Calculated properties

## F2MgMnO8P2V (space group P-1), neutral O vacancy (Vac_{O}) (site 3 of 4), 30-atom supercell
hybrid DFT (HSE06) results
remark: doubtful
calculated largest gap near EF: 0.652 eV

## BC4CsN4 (space group I4_1/a), neutral Cs vacancy (V_{Cs}), 40-atom supercell
HSEsol results
calculated largest gap near EF: 7.300 eV
total spin magnetic moment of the cell: 1 Bohr magnetons
highest spin moment of any atom: 0.036 Bohr magnetons

## AsB4PSb2 (space group Pmm2)
DFT (r2SCAN) results
calculated largest gap near EF: 0.365 eV
calculated HOMO-LUMO gap: 0.365 eV

## zincblende HgTe, P on the Hg site (P_{Hg}), 1/16 substitution
hybrid DFT (HSE06) results
calculated largest gap near EF: 0.637 eV
calculated HOMO-LUMO gap: 0.000 eV
observed: undoped HgTe (F-43m): band gap 0.0 eV (300 K)

## O1-NiO2 (space group P-3m1)
optB88-vdW results
calculated largest gap near EF: 0.787 eV
calculated HOMO-LUMO gap: 0.787 eV

## Be2H3BO5 (space group P1), neutral Be vacancy (site 1 of 2), 33-atom cell
HSE06+D3(BJ) results
calculated largest gap near EF: 5.142 eV
calculated HOMO-LUMO gap: 0.325 eV
total spin magnetic moment of the cell: 2 Bohr magnetons
highest spin moment of any atom: 0.414 Bohr magnetons

## LuO8ScTa2 (space group P2)
DFT (r2SCAN) results
calculated largest gap near EF: 4.603 eV
calculated HOMO-LUMO gap: 4.603 eV

## Br4CaSn (space group C2/m), neutral O interstitial (O_{i}), 36-atom supercell
r2SCAN0 results
calculated largest gap near EF: 3.748 eV
calculated HOMO-LUMO gap: 3.748 eV